Calculated properties

cubic perovskite NaMoO3 was studied in r2SCAN, from the Fermi surface, where its average plasma frequency ω_p equals 5.21 eV.